Calculated properties

compound & symmetry & case & theory & surface energy [J/m²] \\
\hline
Ag$_3$CuIn$_3$ (0001) & P6$_3$/mmc, #194 & 11.2 Å thick film & r2SCAN+D3(BJ)-ATM & 0.9 \\